DFT results

low-density a-InGaZnO4 (ρ = 4.75 g/cm³), O atom (bonded to 1 In, 1 Ga and 1 Zn; 2.64 Å from the defect) at an O vacancy (charge 0; the missing O was bonded to 2 In and 1 Ga; nearest metals Ga at 1.9 Å, In at 1.9 Å, In at 2.4 Å, Zn at 3.3 Å and Zn at 3.4 Å); DFT-r2SCAN (remark: not checked against measurements; a learned potential made the glass; the structure isn't a minimum in HSE06; with the core hole its sign may differ); initial-state O 1s binding energy relative to the average for oxygen in the defect-free film: -0.30 eV; initial-state O 1s core-level binding energy shift relative to the same atom in the defect-free structure: -0.06 eV